* monoclinic ordered Sr0.75Ca0.25HfO3 in Pm, Sc replacing Hf (site 2 of 2), 1/8 substitution: r²SCAN+rVV10 total spin moment m_s of the cell 0.998 Bohr magnetons, maximum site-projected spin moment 0.129 Bohr magnetons